Calculated properties

Compound & Space group & Case & Method & Remark & Result \\
\hline
HfZr$_{3}$Ta$_{4}$Nb$_{4}$ & Cm & - & DFT (r2SCAN) & - & density 11.01 g/cm³; mean distance to the nearest neighbour 2.860 Å; lattice constant a 14.51 Å; lattice constant b 4.743 Å; lattice constant c 8.227 Å; β of the conventional cell 124.5 ° \\
alpha-ZrSi & - & - & MS-PBEl & - & density of states within about 0.4 eV of the Fermi level 0.300 states/eV per atom \\
Y4P3Se & I4/mmm & Hf substituting for Y (next to 5 P and 1 Se), 1 in 16 & DFT-LDA & doubtful: it includes the strain energy of another functional's geometry & substitution energy 1.23 eV \\
Ni$_{2}$AuAgSn$_{4}$ & C2/m & - & DFT (PBEsol) & - & volume 19.3 Å³ per atom \\